Within DFT-LDA, PtSe4Ta in No. 164 (1/1 SL) is found to have an enthalpy of formation of -0.57 eV atom⁻¹. CrFeIr2 in No. 25 was studied in RPA@PBEsol (remark: doubtful: it includes the strain energy of another functional's geometry), where its enthalpy of formation equals -0.17 eV atom⁻¹. Fe2KSe2 in I4/mmm was studied in PET-OMat-S (machine-learned potential), where its enthalpy of formation equals -0.47 eV atom⁻¹. Within r²SCAN, Sr2FeRuO6 in Fm-3m is found to have an enthalpy of formation of -2.20 eV atom⁻¹.